{"formula": "orthorhombic Pd3W", "sg": "Pmmn", "case": "(100) surface plane, 4.5 Å thick film", "xc": "r²SCAN+SOC", "N(E) within ~0.2 eV of EF [states/eV per atom]": 0.684}
{"formula": "HfGe2BiO8", "sg": "I-4m2", "case": "(100) surface, 10.2 Å film", "xc": "HSE", "N(E) within ~0.2 eV of EF [states/eV per atom]": 0.161}
{"formula": "AsRh", "case": "slab cut parallel to the (100) plane, thickness ≈ 11 Å, P substituted for the outermost As", "xc": "SOGGA", "N(E) within ~0.2 eV of EF [states/eV per atom]": 0.538}
{"formula": "Ag3Au8", "case": "slab cut parallel to the (100) plane, thickness ≈ 13 Å, indexed as {510} in the underlying cubic cell, Pt substituted for the outermost Au", "xc": "r²SCAN", "N(E) within ~0.2 eV of EF [states/eV per atom]": 0.283}
{"formula": "rhombohedral FeRh4Si2", "sg": "R-3m", "case": "(0001) surface plane, 6.6 Å thick film", "xc": "SOGGA", "N(E) within ~0.2 eV of EF [states/eV per atom]": 0.828, "spin polarization near the Fermi level [%]": -30.01, "largest local spin magnetic moment μ_spin [Bohr magnetons]": 3.030}
{"formula": "cubic CoH6LaSr", "sg": "F-43m", "case": "(110) surface plane, 5.1 Å thick film", "xc": "LDA", "N(E) within ~0.2 eV of EF [states/eV per atom]": 0.412, "spin polarization near the Fermi level [%]": 13.77, "largest local spin magnetic moment μ_spin [Bohr magnetons]": 0.064}
{"formula": "hexagonal AlCuZr", "sg": "P-62m", "case": "(10-10) surface plane, 17.0 Å thick film", "xc": "r²SCAN+D3(BJ)-ATM", "N(E) within ~0.2 eV of EF [states/eV per atom]": 0.644}
{"formula": "orthorhombic Cu3Ni", "sg": "Pmmn", "case": "(001) surface plane, 8.6 Å thick film", "xc": "LDA", "N(E) within ~0.2 eV of EF [states/eV per atom]": 0.475}